{"formula": "ZrTaFe2", "sg": "P4/mmm", "xc": "rMS-RPBEl", "magnetic moment [μ_B/atom]": 0.30}
{"formula": "wolframite-type NiMoO4", "sg": "P2/c", "xc": "M05", "remark": "not the ground state", "magnetic moment [μ_B/atom]": 0.33}
{"formula": "F6 Ni1 Rh1", "sg": "R-3", "case": "+2.4% biaxial strain in the (0001) plane, other dimensions held", "xc": "DFT-PBEsol", "magnetic moment [μ_B/atom]": 0.37}
{"formula": "Mn2OsSn", "sg": "F-43m", "case": "on the lattice of Mn2FeSn", "xc": "DFT (r2SCAN)", "magnetic moment [μ_B/atom]": 1.97}
{"formula": "Mn1 S2", "sg": "P-3m1", "xc": "hybrid DFT (HSE06)", "magnetic moment [μ_B/atom]": 1.00}
{"formula": "Mn1 S4 Sn1", "sg": "P2/m", "case": "+4.5% shear strain between [010] and [001]", "xc": "rev-vdW-DF2+SOC", "magnetic moment [μ_B/atom]": 0.49}
{"formula": "F5 K2 Mo1 O1", "sg": "I4mm", "xc": "DD-r²SCANH", "magnetic moment [μ_B/atom]": 0.11}
{"formula": "Cu3 O4 Sr1", "sg": "Cmmm", "case": "-1.5% uniaxial strain along [010]", "xc": "hybrid DFT (HSE06)", "remark": "doubtful", "magnetic moment [μ_B/atom]": 0.12}
{"formula": "C1 Cr1", "sg": "Fm-3m", "case": "+1.6% biaxial strain in the (110) plane, other dimensions held", "xc": "DFT (LDA)", "magnetic moment [μ_B/atom]": 0.00}
{"formula": "Fe5 Pt1", "sg": "Cmmm", "xc": "PBEsol+SOC", "magnetic moment [μ_B/atom]": 2.26}
{"formula": "Bi2 Cr1 Cu1 O6", "sg": "C2/m", "xc": "LDA+U", "remark": "doubtful", "magnetic moment [μ_B/atom]": 0.10}
{"formula": "Mo1 Ni4", "sg": "R-3m", "xc": "DFT-PBEsol", "magnetic moment [μ_B/atom]": 0.32}